Simulation summary

r2SCAN+rVV10 gives rock-salt ZnO doped with 8.33 at.% Be (cation basis) (cell and ions relaxed to zero stress, single Zn44Be4O48 SQS cell) an effective number of nearest neighbors of Zn of 5.8, a mean bond length around Zn of 2.117 Å, an effective number of nearest neighbors of Be of 3.0, a mean bond length around Be of 1.598 Å, an effective number of nearest neighbors of O of 4.6 and a mean bond length around O of 1.990 Å.
r2SCAN+rVV10 gives lithium- and scandium-codoped wurtzite ZnO, with 8.33% and 8.33% of cation sites occupied, respectively (cell and ions relaxed to zero stress, single Zn40Li4Sc4O48 SQS cell) an effective number of nearest neighbors of Zn of 3.9, a mean bond length around Zn of 1.965 Å, an effective number of nearest neighbors of Li of 3.7, a mean bond length around Li of 1.960 Å, an effective number of nearest neighbors of Sc of 4.1 and a mean bond length around Sc of 1.999 Å.